First-principles data

PBE+D4 predicts that Rb2CuSbBr6 (P-3m1) has a V/N of 32.3 A^3/atom.
PBE predicts that CdZnSSe (Pmm2) (+1.6% uniaxial strain along [001]) has a V/N of 24.8 A^3/atom.